MgSiO3 post-perovskite (space group Cmcm), at 300 K | DFT (r2SCAN) | cubic forces at classical thermal displacements percent of harmonic 10 | four phonon percent of heat carrying phonons scattering 11 | tunnelling percent of conductivity 4
TaOBr2Cl (space group C2/m), at T = 600 K | r2SCAN+rVV10 | cubic forces at classical thermal displacements percent of harmonic 24 | four phonon percent of heat carrying phonons scattering 25 | tunnelling percent of conductivity 11
α-PbO2-type germanium dioxide, at T = 300 K | DFT (r2SCAN) | cubic forces at classical thermal displacements percent of harmonic 11 | four phonon percent of heat carrying phonons scattering 2 | tunnelling percent of conductivity 1
Ca3P2 (space group Ia-3), at 300 K | r2SCAN+rVV10 | cubic forces at classical thermal displacements percent of harmonic 18 | four phonon percent of heat carrying phonons scattering 3 | tunnelling percent of conductivity 9
MoMgCa2O6 (space group P2_1/c), at T = 600 K | DFT (r2SCAN) | cubic forces at classical thermal displacements percent of harmonic 21 | four phonon percent of heat carrying phonons scattering 14 | tunnelling percent of conductivity 30
Ni2ZnO4 (space group I4_1/a), at T = 300 K | r2SCAN+U | cubic forces at classical thermal displacements percent of harmonic 16 | four phonon percent of heat carrying phonons scattering 3 | tunnelling percent of conductivity 2
Ni4Ti2HfSb4 (space group I-42m), at T = 600 K | DFT (r2SCAN) | cubic forces at classical thermal displacements percent of harmonic 19 | four phonon percent of heat carrying phonons scattering 4 | tunnelling percent of conductivity 4
potassium hexaiodorhenate (space group P2_1/c), at T = 300 K | r2SCAN+rVV10 | cubic forces at classical thermal displacements percent of harmonic 24 | four phonon percent of heat carrying phonons scattering 18 | tunnelling percent of conductivity 25